## a-InGaZnO4 cooled at a rate of 270 × 10¹² K/s, O atom (bonded to 2 In and 1 Ga; 3.30 Å from the defect) at interstitial H (charge +1; as a hydroxyl; nearest metals Zn at 2.5 Å, In at 2.8 Å, In at 2.8 Å, Ga at 3.0 Å and In at 3.1 Å)
LAK on r2SCAN geometries results
remark: such values missed their lab check; a learned potential made the glass
¹⁷O NMR quadrupolar coupling parameter C_Q: 4.61 MHz